## AuAl [No. 11], 0.2 at.% Au-rich, unit cell with β = 92°
r²SCAN + transition-state theory with r²SCAN vibrations results
remark: this method missed its lab check on diffusion in compounds; a lower path may exist
Arrhenius activation energy at 300 °C of the net-transport (not tracer) diffusivity of Al (across (100)): 1.13 eV
log10 of the net-transport (not tracer) diffusivity of Al in cm²/s at 100 °C (across (100)): -17.5
log10 of the net-transport (not tracer) diffusivity of Al in cm²/s at 300 °C (across (100)): -12.2
log10 of the net-transport (not tracer) diffusivity of Al in cm²/s at 400 °C (across (100)): -10.7
frequency factor D0 for net diffusive transport of aluminum along the normal to (100) (non-tracer): 0.006 cm²/s
activation volume of the net-transport (not tracer) diffusivity of Al (across (100)): 0.80 atomic volumes